DFT results

BaMg5Sb4 (space group #164)
functional: r2SCAN
calculated bandgap energy: 0.75 eV

Sc3Ni2CuGa3 (space group P-62m), no spin
functional: r2SCAN
atomic volume: 15.6 Å³/atom

BaZnAsH (space group P4/nmm)
functional: HSE06
calculated minimum vertical gap between the valence and conduction bands: 0.94 eV

copper(I) tetrathiomolybdate (space group #121)
functional: PBE
E_form: -0.47 eV/atom

RhSn4 (space group #227)
functional: PBE
density ρ: 7.59 g/cm3
signed distance to the hull of all other phases (positive above): 71 meV atom⁻¹
cohesive energy of the solid: 3.87 eV/atom
Fermi-level density of states: 0.50 per eV per atom

AgCuF6K2 (space group #146)
functional: r2SCAN
E_form: -2.16 eV/atom

GaLiN4Si2 (space group #9)
functional: HSE06
calculated minimum vertical gap between the valence and conduction bands: 4.90 eV
density ρ: 4.01 g/cm3
signed distance to the hull of all other phases (positive above): 92 meV atom⁻¹

Tl2SnTe2 (space group R-3m)
functional: r²SCAN+rVV10
E_form: -0.30 eV/atom

cesium uranyl tetrachloride (space group #12)
functional: r2SCAN
magnetic moment: 0.00 Bohr magnetons per atom

AsSe4TlZn4 (space group #44)
functional: r²SCAN+rVV10
calculated bandgap energy: 0.64 eV

A15 SbV3
functional: r2SCAN
density ρ: 7.73 g/cm3
cohesive energy of the solid: 4.42 eV/atom
Fermi-level density of states: 0.42 per eV per atom

AsMnPt (space group #59)
functional: r2SCAN
magnetic moment: 1.36 Bohr magnetons per atom